Simulation summary

## Sc3VO4Cl4 [Fmm2]
HSE06+D3(BJ) results
volume: 17.4 Å³/atom

## Ta6NiPt3 [Amm2], biaxial ε∥ = -1.5%, (100) plane
HSE12s results
calculated band gap: 0.00 eV

## Ni2AgIn [P4/mmm]
SevenNet-l3i5 (machine-learned potential) results
remark: without LO-TO splitting
highest zone-center phonon frequency: 220 cm-1

## HfVAl2 [I4/mmm]
GGA-PBEsol results
elastic constant C13: 98.19 GPa
elastic constant C33: 182.4 GPa
elastic constant C44: 106.8 GPa
Drude plasma energy (mean over directions): 4.472 eV
Drude plasma energy (in the basal plane): 4.410 eV
Drude plasma energy (along c): 4.593 eV

## LaBiAl2O6 [Imm2], uniaxially strained by +3% along [100]
r²SCAN results
energy relative to the unstrained cell: 8.993 meV/atom
uniaxial stress, positive in tension: 8.572 GPa

## InAl5As3P3 [P3m1], biaxial ε∥ = -2%, (0001) plane
GGA-PBEsol results
remark: without LO-TO splitting
highest zone-center phonon frequency: 461 cm-1

## LiPdGa2 [Fm-3m]
AM05 results
formation energy: -0.54 eV/atom

## Bi4TeSe5 [Cm]
PET-MAD-S 1.6+D3(BJ) (machine-learned potential) results
remark: without LO-TO splitting
highest zone-center phonon frequency: 174 cm-1

## Ta2Mo2S7Se [P3m1]
HSE results
remark: doubtful: it includes the strain energy of another functional's geometry
formation energy: -0.81 eV/atom

## La2PtCu [Amm2], biaxial ε∥ = -1.2%, (100) plane
MACE-MPA-0 (machine-learned potential) results
volume: 25.2 Å³/atom

## Pb5CdS5Se [P3m1], uniaxially strained by +2% along [0001]
LDA results
energy relative to the unstrained cell: 1.803 meV/atom
uniaxial stress, positive in tension: 1.209 GPa

## Cu4ZrS4 [I-42m], -1.6% biaxial strain in the (110) plane
r²SCAN results
strain normal to the (110) plane: 1.274 %

## BaPdF6 (barium hexafluoropalladate) [Fm-3m]
SevenNet-l3i5 (machine-learned potential) results
bulk modulus: 39 GPa

## Na4H2O2BrCl [Pm]
HSE results
calculated smallest direct gap: 4.889 eV

## Ca2HgNP [P4/mmm]
HSE results
lowest optical phonon at the zone centre (negative if imaginary): -32.80 cm⁻¹

## Y2SbSe [R-3m], at the lattice parameters of Sc2SbSe
optB88-vdW+U+SOC results
density of states within about 0.2 eV of the Fermi level: 0.349 states/eV per atom

## SnGeTe3 [P-31m]
rVV10 results
density of states within about 0.4 eV of the Fermi level: 0.402 states/eV per atom
shear modulus (Hill average): 9.03 GPa
Young's modulus (Hill average): 24.60 GPa
elastic constant C11: 53.36 GPa
elastic constant C12: 23.89 GPa
elastic constant C13: 19.81 GPa

## Na3AuI2 [I4/mmm]
HSE results
bulk modulus: 16 GPa

## MgV2S2O4 [C2/m]
r²SCAN results
mean electron effective mass: 2.07 m_e

## Hf4Zr2TiCrN4 [Imm2]
GGA-PBEsol results
formation energy: -1.20 eV/atom

## Sc3RuAg2 [P4/mmm]
SCAN results
remark: doubtful: it includes the strain energy of another functional's geometry
formation energy: -0.54 eV/atom

## Ca3PbF8 [Pm-3m]
B3PW91 results
calculated smallest direct gap: 7.471 eV

## BaSrSnTe3 [C2/m]
MACE-MPA-0 (machine-learned potential) results
shear modulus (Hill average): 18.17 GPa
Young's modulus (Hill average): 44.55 GPa
highest zone-centre vibration of the computed cell: 141.7 cm⁻¹
energy of mixing from Ba2SnTe3 and Sr2SnTe3 in the P-3m1 structure: 1.670 meV/atom
Poisson's ratio (Hill average): 0.226
longitudinal speed of sound in a polycrystal: 3.144 km/s

## TaVGe [P-62m]
HSE results
net magnetic moment: 0.45 μB/atom